Simulation summary

1. Co<sub>3</sub>Al<sub>4</sub> (I4/mmm): r2SCAN net spin moment 0.52 μB per atom
2. Ta<sub>2</sub>NbSbO<sub>10</sub> (Pm), +3% (010) biaxial strain: PBEsol (remark: doubtful) conduction-band effective mass 1.32 m_0
3. Ti8CoPd3 (P4/mmm): PBEsol+DMFT largest paramagnetic-state d-shell local moment at long times 0.333 μ_B, maximum short-time (τ = 0) d-shell moment 1.666 μ_B, QP mass enhancement 1.263
4. HfMo<sub>2</sub>VN<sub>4</sub> (Cm): N12 (remark: doubtful: the cells may differ in a second way, such as a distortion that only some of them made, so their differences needn't come from the stated change) N(E) within ~0.4 eV of E<sub>F</sub> 0.432 states/eV per atom
5. Co<sub>3</sub>Pd<sub>5</sub> (P4/mmm), -3% (001) biaxial strain: PBEsol+SOC net spin moment 0.90 μB per atom
6. Sn2ZnO2Cl2 (C2/m): HSE06 calculated band gap 3.00 eV
7. MnHg<sub>3</sub>Se<sub>4</sub> (P-43m), ferromagnetic (110) planes stacked antiferromagnetically: PBEsol mass per unit volume 7.339 g/cm^3, mean nearest-neighbour distance 2.547 angstrom
8. SrRhIrGe<sub>2</sub> (I-4m2): HSE12 N(E) within ~0.2 eV of E<sub>F</sub> 0.177 states/eV per atom